{"compound": "Au5ZnIn", "space_group": "Cmcm", "method": "r2SCAN", "interband contribution to ε_2 at 3 eV": 7.0, "interband contribution to ε_2 at 5 eV": 4.6}
{"compound": "lanthanum platinum phosphide (LaPt3P)", "space_group": "P4mm", "method": "r2SCAN", "interband contribution to ε_2 at 0.5 eV": 49, "interband contribution to ε_2 at 0.75 eV": 57, "interband contribution to ε_2 at 1 eV": 42, "interband contribution to ε_2 at 1.25 eV": 34, "interband contribution to ε_2 at 1.5 eV": 27, "interband contribution to ε_2 at 2 eV": 15}